MgZr$_3$Ti$_2$ in P4/mmm, no. 123, Ag$_\text{Mg}$, 1 out of 4
functional: DFT (r2SCAN)
electronic DOS in a window of about ±0.4 eV centered on the Fermi energy: 1.086 states/eV per atom